Q: What does ωB97X-D3(BJ) give for gaseous BMe2(hfac)⁺ (doublet, cation of: (hexafluoroacetylacetonato)dimethylborane)?
A: The O–B–O valence angle is 111 deg.